According to r2SCAN meta-GGA, LaPd2Rh3 (P6/mmm) has an average Bader charge of La of 1.68 e, an average Bader charge of Rh of -0.31 e and an average Bader charge of Pd of -0.37 e. At the r2SCAN meta-GGA level, RbTlCO3 (C2/m) shows an average Bader charge of Rb of 0.89 e, an average Bader charge of Tl of 0.71 e, an average Bader charge of C of 2.31 e and an average Bader charge of O of -1.30 e. At the r2SCAN meta-GGA level, PtScZn2 (Fm-3m) shows an average Bader charge of Sc of 1.55 e, an average Bader charge of Pt of -1.58 e and an average Bader charge of Zn of 0.01 e. At the r2SCAN meta-GGA level, CaGe3 (R-3m) shows an average Bader charge of Ca of 1.37 e and an average Bader charge of Ge of -0.46 e. At the r2SCAN meta-GGA level, In2LaSn2 (Cmcm) shows an average Bader charge of La of 1.30 e, an average Bader charge of In of -0.13 e and an average Bader charge of Sn of -0.52 e. At the r2SCAN meta-GGA level, AcPO4 (P21/c) shows an average Bader charge of Ac of 2.43 e, an average Bader charge of P of 3.87 e and an average Bader charge of O of -1.58 e. According to r2SCAN meta-GGA, B2 CdLa has an average Bader charge of La of 1.14 e and an average Bader charge of Cd of -1.14 e. According to r2SCAN+rVV10, Br4K3Rb (Cmmm) has an average Bader charge of Rb of 0.83 e, an average Bader charge of K of 0.84 e and an average Bader charge of Br of -0.84 e. According to r2SCAN meta-GGA, H3MnRb (P6_3/mmc) has an average Bader charge of Rb of 0.80 e, an average Bader charge of Mn of 1.05 e and an average Bader charge of H of -0.62 e. At the r2SCAN+rVV10 level, TaC2H6SeCl5 (Cmc21) shows an average Bader charge of Ta of 2.53 e, an average Bader charge of C of -0.23 e, an average Bader charge of H of 0.09 e, an average Bader charge of Se of 0.18 e and an average Bader charge of Cl of -0.55 e. At the r2SCAN meta-GGA level, Am4S7 (P-42m) shows an average Bader charge of Am of 1.71 e and an average Bader charge of S of -0.98 e. At the r2SCAN+rVV10 level, BiITe (P6_3mc) shows an average Bader charge of Bi of 0.90 e, an average Bader charge of Te of -0.43 e and an average Bader charge of I of -0.47 e. At the r2SCAN+rVV10 level, LiNaPbSe2 (C2/m) shows an average Bader charge of Na of 0.85 e, an average Bader charge of Li of 0.87 e, an average Bader charge of Pb of 0.87 e and an average Bader charge of Se of -1.29 e. According to r2SCAN meta-GGA, Bi2BrLuO4 (P4/mmm) has an average Bader charge of Lu of 2.27 e, an average Bader charge of Bi of 1.86 e, an average Bader charge of O of -1.32 e and an average Bader charge of Br of -0.72 e. At the r2SCAN meta-GGA level, InZr7 (Fm-3m) shows an average Bader charge of Zr of 0.20 e and an average Bader charge of In of -1.38 e. According to r2SCAN+rVV10, Ba2Bi2Zn (Ibam) has an average Bader charge of Ba of 1.28 e, an average Bader charge of Zn of 0.09 e and an average Bader charge of Bi of -1.33 e.